rev-vdW-DF2//r²SCAN+rVV10 run on fluorinated hexagonal wurtzite (P6_3mc) ZnO(10-10) with 11.9 F/nm², reaction Zn* + 2 F* + PMe3(g) → Zn vacancy + ZnF2(PMe3)(g) at a top Zn atom (originally bonded to 4 F and 1 O), surface unit cell of 1.34 nm² (remark: not checked against measurements; the surface is metastable, as it has a lower form) finished: overall reaction energy per removed atom = 1.28 eV
ωB97M-V//r²SCAN+rVV10 run on fluorinated monoclinic HfO2(-111) surface at a F coverage of 18.3 nm⁻², reaction Hf* + 4 F* + 2 SiCl4(g) → Hf vacancy + HfF2Cl2(g) + 2 SiFCl3(g) at a top Hf atom (originally bonded to already come out onto the surface, 6.3 Å from its site, and has 6 F), rebuilt surface, 1.31 nm² simulation cell (remark: r2SCAN+rVV10 missed its lab check on which materials etch; the surface has many rebuilt forms, and lower ones may exist; the surface is metastable, as it has a lower form) finished: overall reaction energy per removed atom = 2.27 eV